CsSc3O5 (No. 187); DFT-r2SCAN; bulk modulus 132 GPa